## HfN in Fm-3m, free-standing 0.43 nm diameter [111] nanowire, 10 atoms per repeat, as Hf5N5
r²SCAN results
fractional coordination loss 1 − ⟨Z⟩/Z<sub>bulk</sub> of the ideal cut (neighbors within 2.7 Å): 53 %
ratio of undercoordinated to total atoms N<sub>uc</sub>/N<sub>tot</sub> for the ideal bulk truncation: 100 %